Computed values

Crystal & System & Theory & Remark & Result \\
\hline
reaction Ru(Me-amd)(CO)2* → Ru(CO)2* + Me-amd* on Ru(10-11) & Me-amd: N,N'-dimethylacetamidinate & harmonic transition-state theory on RPBE//rev-vdW-DF2 & - & log10 k$_{f}$(200 °C) in s⁻¹ 6.9; log10 k$_{f}$(300 °C) in s⁻¹ 8.0; log10 k$_{f}$(400 °C) in s⁻¹ 8.7; common logarithm of the rate constant of the back reaction in s⁻¹ per site, at 300 °C and unit coverages 5.5 \\
OH/H-terminated Si(100)-(2×1) (one of each per dimer, all OH on the same side of the dimer row) & O atom (bonded to C and Hf; accepting an H bond from O; one of 4 alike) of intact adsorbed Hf(OMe)4, θ = 0.85 nm⁻² & HSE06 ΔSCF on r²SCAN+rVV10 geometries & its lab check passed, but had no case like this & O 1s XPS peak position on a binding-energy scale zeroed at the adsorbate-free surface's vacuum level and calibrated with one measured line 535.93 eV \\
anatase TiO2 with 4 Ga for Ti and 4 Ta for Ti in 8 formula units & lowest arrangement found, stress-free, space group P2/c & r²SCAN+rVV10 & not checked against measurements & shortest lattice parameter 3.817 Å; second-longest lattice constant 3.817 Å; max(a, b, c) 9.912 Å; volume per formula unit 36.10 Å^3; Δr$_{max}$ from ideal atomic positions 0.06 Å \\
reaction Mo((CH3)3CN)* → Mo* + (CH3)3CN* on Mo(110) precovered with 10.7 O per nm² & surface cell area 1.12 nm² & harmonic transition-state theory on r²SCAN+rVV10//rev-vdW-DF2 & the same calculation in rev-vdW-DF2 missed its lab check on clean surfaces' barriers; the layer rearranges into a higher form than its reference, and a lower one may exist; the layer has a lower arrangement that the search missed; no saddle, and the path may rise further & log10 k$_{f}$(200 °C) in s⁻¹ 9.0; log10 k$_{f}$(300 °C) in s⁻¹ 9.5; log10 k$_{f}$(400 °C) in s⁻¹ 9.9 \\
gaseous WOF4(NHMe2) & name: (dimethylamine)tetrafluorooxotungsten & ωB97M-V//ωB97X-D3(BJ) & - & proportion of N 2p character in the vertically ionised molecular orbital 54 %; proportion of H 1s character in the vertically ionised molecular orbital 17 %; proportion of O 2p character in the vertically ionised molecular orbital 10 %; proportion of C 2p character in the vertically ionised molecular orbital 9 %; rms radius of the hole orbital for vertical ionization 1.9 Å \\
the gas-phase dissociative electron attachment e⁻ + SiF3(NMe2) → SiF3 + NMe2⁻ & - & PBE0-D3(BJ)//ωB97X-D3(BJ) & not checked against measurements & thermochemical threshold E$_{th}$(0 K) 3.91 eV \\
the reaction B2* → 2 B* on Al/Rh-terminated RhAl(110) & - & optB88-vdW//rev-vdW-DF2 & not checked against measurements & reaction energy at infinite separation of the adsorbed species -0.41 eV \\
TiCl$_{4}$ adsorption on Ge(100)-2×1 with a single H on each atom of every dimer & molecular adsorbate, areal density 0.78 nm⁻² & RPA@PBEsol//r²SCAN+rVV10 & not checked against measurements & adsorption energy (negative if bound) -0.37 eV \\